Calculated properties

Crystal, Case, Functional, Remark, "low-frequency dielectric constant for E ⊥ c, clamped cell", ε_∥(0) for E ∥ c at fixed strain
cation-deficient wurtzite Zn₀.₆₇Mg₀.₃₃O with 2.08% of cation sites vacant to compensate Ce on 2.08% of cation sites, "zero external stress, random alloy modelled by one Zn₃₀Mg₁₆CeO₄₈ SQS", DFT (LDA), not checked against measurements, 9.03, 9.31